Computed values

Task: estimate the DFT-HSE06 result for N vacancy close to the GaN(0001)/Al2O3 interface (interface 2: N-polar GaN(000-1) against Al2O3, site 6.1 Å into GaN with 4 Ga neighbours) (remark: one site in one model; this method missed its lab check).
Answer: +1/0 CTL relative to the GaN VBM 3.04 eV, distance below the GaN CBM of the Fermi level at which charge states +1 and 0 have equal formation energy 0.17 eV, Fermi level above the amorphous Al2O3 VBM at which charge states +1 and 0 have equal formation energy 4.54 eV, trap level (+1/0) below E_C of a-Al2O3 0.90 eV, 0/-1 CTL relative to the GaN VBM 3.12 eV and distance below the GaN CBM of the Fermi level at which charge states 0 and -1 have equal formation energy 0.09 eV